Computed values

| crystal | symmetry | functional | remark | top zone-centre optical mode [cm-1] |
|---|---|---|---|---|
| tetragonal Sc3Cu2Li | No. 123 | PBEsol | without LO-TO splitting | 363 |
| cubic ZrRuOsAl | No. 216 | PBEsol | without LO-TO splitting | 295 |
| tetragonal CoRuNi2Cu8 | No. 139 | PBEsol | without LO-TO splitting | 279 |
| cubic CdFeIr2 | No. 225 | SOGGA | without LO-TO splitting | 222 |
| trigonal ordered MgPbS0.5Se1.5 | No. 156 | PBEsol | without LO-TO splitting | 320 |
| tetragonal V5Ru | No. 123 | SevenNet-0 (machine-learned potential) | without LO-TO splitting | 267 |
| trigonal Nb3TiB2Sn2 | No. 156 | PET-OMAD-S (machine-learned potential) | without LO-TO splitting | 645 |
| alpha-Ti | No. 194 | r2SCAN | without LO-TO splitting | 173 |
| triclinic CuNiPt2 | No. 2 | PBEsol | without LO-TO splitting | 242 |
| triclinic C6H12N2S4 | No. 2 | rVV10 | without LO-TO splitting | 3115 |
| 6H-Ba4Ta2O9 | No. 176 | PBEsol | without LO-TO splitting | 789 |
| tetragonal ordered MgZr0.5Ti0.5O3 | No. 123 | rigid-ion Morse (force field) | without LO-TO splitting | 1073 |
| tetragonal Zr2PtNi3Si4 | No. 115 | PBEsol | without LO-TO splitting | 467 |
| hexagonal KBaBi | No. 189 | AM05 | without LO-TO splitting | 151 |
| cubic FePd | No. 221 | MACE-MPA-0 (machine-learned potential) | not the ground state; without LO-TO splitting | 178 |
| CaLaRh4Ge4 | P4/mmm | MACE-MPA-0 (machine-learned potential) | without LO-TO splitting | 222 |